Simulation summary

1. the gas-phase dissociative electron attachment e⁻ + Hacac → CH3C(OH)CHCO + CH3⁻, parent molecule: acetylacetone (enol): ωB97M-V//ωB97X-D3(BJ) (remark: not checked against measurements) Eth (thermochemical, 0 K) 3.75 eV